Computed values

* a Si vacancy near the interface of pseudomorphic Si on Si0.75Ge0.25(001), 2.0 Å into the Si from interface 1, at a site bonded to 4 Si, Fermi level at the VBM of Si0.75Ge0.25, against Si: HISS (remark: one site in one model; not checked against measurements) formation energy (q = -2) 6.50 eV
* Hf(cyclo[C(CH2)CHCHCHCH])(CH3O)(MeCp)(CH3) adsorbed on Hf/N-terminated HfN(100): optB88-vdW//rev-vdW-DF2 (remark: the same calculation in rev-vdW-DF2 missed its lab check; an adsorbate's ring lies on the surface, and has nearly left its metal) ΔEf [Hf(s), CH4(g), H2O(g), H2(g) reference] 7.68 eV
* adsorbed SiH3SiH2SiH2 on the Ni-terminated δ-phase Ni2Si(100) slab (lattice parameters b < a < c) with a preadsorbed CO coverage of 5.7 nm⁻², slab cell with a surface area of 1.05 nm²: RPBE//rev-vdW-DF2 (remark: the same calculation in rev-vdW-DF2 missed its lab check on clean surfaces; the layer rearranges into a higher form than its reference, and a lower one may exist) ΔEf [SiH4(g)/H2(g) reference] -0.13 eV
* Ru(Me-amd)(CO) adsorbed on Ru(10-15) precovered with 11.8 O per nm², 1.35 nm² cell, Me-amd: N,N'-dimethylacetamidinate: r²SCAN+rVV10//rev-vdW-DF2 (remark: the same calculation in rev-vdW-DF2 missed its lab check on clean surfaces; the search may have missed a lower arrangement of the layer) E_f [Ru(s)/CH4(g)/NH3(g)/H2O(g)/H2(g) references] 6.40 eV
* F_i in a-In-Zn-O (In:Zn = 2:1), site where it relaxes to a fluoride ion in charge state -1, d(F–Zn) = 1.95, 2.47 Å, d(F–In) = 2.30 Å, EF = E_CBM, μ_F = ½E(F2): HSE06 (relaxed in HSE06) (remark: a learned potential made the glass; not checked against measurements; one site in one model; includes a lasting rearrangement of the glass) defect formation energy, q = -1 -3.08 eV
* V_P near the interface of a HfO2 layer on the In-terminated InP(001) surface, 2.0 Å into the InP from interface 2, the lower cation-terminated (001) face of InP against HfO2, at a site bonded to 4 In, Fermi level at the VBM of InP, against black P: r²SCAN (remark: one site in one model; the defect moves or rebonds away from this site; not converged with the cell's size; not checked against measurements) formation energy (q = -3) 6.39 eV
* adsorbed CH2OH on Rh(111) (cyclopentadienyl precoverage 1.9 nm⁻²), slab cell with a surface area of 1.57 nm²: r²SCAN+rVV10//rev-vdW-DF2 (remark: the same calculation in rev-vdW-DF2 missed its lab check on clean surfaces; the slab's lower magnetic state isn't used) E_form (ref. CH4(g), H2O(g), H2(g)) 1.01 eV
* Me-amd adsorbed on Al/Cu-terminated θ-CuAl2(101), Me-amd: N,N'-dimethylacetamidinate: rev-vdW-DF2 (remark: this method missed its lab check) E_form (ref. CH4(g), NH3(g), H2(g)) 2.85 eV
* SiH3SiH2/CoSi(100) adsorption system (Co/Si-terminated, 3.4 CH2CHCH2/nm² preadsorbed), slab cell with a surface area of 1.17 nm²: rev-vdW-DF2 (remark: this method missed its lab check on clean surfaces; the layer rearranges into a higher form than its reference, and a lower one may exist) ΔEf [SiH4(g)/H2(g) reference] -1.32 eV, change in E_ads with respect to the pristine surface (positive = less strongly bound) 1.11 eV
* O vacancy close to the o-Hf0.5Zr0.5O2(100)/a-Al2O3 heterointerface, 5.1 Å into the amorphous Al2O3 from interface 2, at a site bonded to 3 Al, Fermi level at the VBM of orthorhombic Hf0.5Zr0.5O2, against O2 molecules: r²SCAN (remark: one site in one model; a lower structure may be missing; not checked against measurements) formation energy (q = +2) 1.83 eV
* cyclo[CCH2CH2CHCHCHCH2CH] adsorbed on Ir(100): RPBE//rev-vdW-DF2 (remark: the same calculation in rev-vdW-DF2 missed its lab check) ΔEf [CH4(g)/H2(g) reference] 8.84 eV
* ScCp adsorbed on Al/Sc-terminated Al3Sc(111) precovered with 6.9 Sc per nm², slab cell with a surface area of 1.16 nm²: r²SCAN+rVV10//rev-vdW-DF2 (remark: the same calculation in rev-vdW-DF2 missed its lab check on clean surfaces) ΔEf (vs. Sc(s), CH4(g), H2(g)) 3.26 eV, change in E_ads with respect to the pristine surface (positive = less strongly bound) -0.80 eV
* CHCHNH2 adsorbed on Al-terminated Ni2Al3(10-11): RPBE//rev-vdW-DF2 (remark: the same calculation in rev-vdW-DF2 missed its lab check) E_form (ref. CH4(g), NH3(g), H2(g)) 2.15 eV
* Ni(CH2CHCH2)Cp adsorbed on Al-terminated NiAl(100): RPBE//rev-vdW-DF2 (remark: the same calculation in rev-vdW-DF2 missed its lab check) formation energy w.r.t. Ni(CH2CHCH2)(C5H5)(g) -1.91 eV, ΔEf (vs. Ni(s), CH4(g), H2(g)) 8.72 eV
* missing arsenic atom near the interface of Al0.25Ga0.75As coherently grown on GaAs(001), 2.1 Å into the Al0.25Ga0.75As from interface 1, at a site bonded to 1 Al + 3 Ga, Fermi level at the VBM of GaAs, against grey As: HISS (remark: one site in one model; not converged with the cell's size; not checked against measurements) formation energy (q = -1) 5.29 eV, formation energy (q = -2) 6.71 eV, formation energy (q = -3) 8.00 eV
* Mo at the Si site near the interface of a-SiO2 on ML MoS2, 3.1 Å into the amorphous SiO2 from interface 2, at a site bonded to 4 O, Fermi level at the VBM of monolayer MoS2, against bcc Mo and Si: r²SCAN+rVV10 (remark: one site in one model; includes a wider rearrangement of the stack; not checked against measurements) formation energy (q = 0) 4.04 eV